crystal & system & method & remark & lg(D / cm² s⁻¹) at 100 °C for q = +2 & lg(D / cm² s⁻¹) at 200 °C for q = +2 & lg(D / cm² s⁻¹) at 300 °C for q = +2 & lg(D / cm² s⁻¹) at 400 °C for q = +2 \\
\hline
oxygen vacancy, low-density amorphous InGaZnO₄, 5.53 g/cc & 168-atom supercell, sample 3 & HSE06 + transition-state theory with r2SCAN prefactors & a learned potential made the glass; not checked against measurements; corrected for the glass's own relaxation & -18.6 & -15.1 & -12.8 & -11.2 \\